Calculated properties

lithium manganese chromium oxide (Li2MnCrO4) [P-1, no. 2] by r²SCAN+U => maximum local moment m_max 3.32 μB, μ_0M_s 0.00 T, energy of the lowest non-ferromagnetic order relative to the ferromagnetic state -47 meV per magnetic atom
silver fluoride (AgF3) [R-3c, no. 167] by HSE06 => maximum local moment m_max 0.90 μB, μ_0M_s 0.00 T